Computed values

* F_i in a melt-quenched a-InGaZnO4 model, dT/dt = -270 K/ps during the quench, charge -1, as a fluoride ion, with F bonded to Ga at 2.05 Å, Ga at 2.07 Å, Zn at 2.12 Å: r²SCAN (remark: a learned potential made the glass) wavenumber of the highest harmonic normal mode of the defect in a frozen host 382 cm^-1, Bader effective charge of that F -0.80 e
* O_i in a-In-Ga-Zn-O (In:Ga:Zn = 2:1:3), charge -2, as an oxide ion, with O bonded to Ga at 1.93 Å, Zn at 2.01 Å, Ga at 2.09 Å, In at 2.20 Å: r²SCAN (remark: a learned potential made the glass) wavenumber of the highest harmonic normal mode of the defect in a frozen host 548 cm^-1, Bader effective charge of that O -1.32 e
* fluorine incorporated in place of oxygen in an amorphous oxide of In, Ga and Zn in the atomic ratio 2:3:1, charge state +1, fluoride ion, bond lengths F–Ga 1.89 Å and F–In 2.12 Å: r²SCAN (remark: a learned potential made the glass) wavenumber of the highest harmonic normal mode of the defect in a frozen host 503 cm^-1, Bader effective charge of that F -0.80 e
* one added water molecule (whole or as two hydroxyls) in amorphous In-Zn oxide (In:Zn = 5:1), charge 0, as two hydroxyls, with O bonded to In at 2.25 Å, In at 2.33 Å, In at 2.36 Å, and O bonded to In at 2.18 Å, In at 2.28 Å, In at 2.35 Å: r²SCAN (remark: a learned potential made the glass) wavenumber of the highest harmonic normal mode of the defect in a frozen host 3683 cm^-1, mean Bader charge on those oxygen atoms -1.29 e